Computed values

r2SCAN+rVV10 run on VGaAl2 (114) (I4/mmm, No. 139) finished: work function = 4.43 eV
r2SCAN run on GaZr2O4(AsO4) (I-4, No. 82) finished: bulk modulus K = 219 GPa
HSE06 run on GdBiV5O14(AsO4) (C2, No. 5) finished: calculated minimum direct energy gap = 3.97 eV
r2SCAN run on ScTi2GeN2 (10-12) (P6_3/mmc, No. 194) finished: E_surf = 1.78 J/m²